Simulation summary

compound; symmetry; system; theory; result
orthorhombic Ge4Si3; Imm2; P(Si) (site 6 of 6), 1 in 12; GFN1-xTB (tight binding); "calculated largest gap near EF 0.218 eV; calculated HOMO-LUMO gap 0.000 eV"
orthorhombic Al2NiRu2Nb; Amm2; (010) surface plane, 6.3 Å film; r2SCAN; electronic density of states near the Fermi level (within about 0.2 eV) 0.653 states/eV per atom